Computed values

Au₄PdSr (P6̄m2, No. 187), (0001) surface, SrPdAu-terminated, with 3 Au beneath by r²SCAN → electron work function 3.90 eV
TmZnSn2 (P4/nmm), (100) surface, ending in TmZnSn2 over TmZnSn2 by r²SCAN → electron work function 4.00 eV
Co₃LuB₂ (P6/mmm, No. 191), (101̄0) surface, LuCo-terminated, with B beneath by r²SCAN → electron work function 4.23 eV
Zn₅Sr (Pnma, No. 62), (100) surface, terminated by a half-occupied layer of Zn, with Zn beneath by r²SCAN → electron work function 3.56 eV
Y2Ru3Ir (P63/mmc), (0001) surface, ending in Y over 3 Ru by r²SCAN → electron work function 2.00 eV
antiperovskite CuCo₃N, (110) surface, terminated by 2 Co, with CoCuN beneath by r²SCAN → electron work function 4.30 eV
LuCu5 (F-43m), (100) surface, ending in half a plane of Cu over Cu by r²SCAN → electron work function 4.25 eV
HfVGe (I4/mmm), (103) surface, ending in Ge over Hf by r²SCAN → electron work function 4.43 eV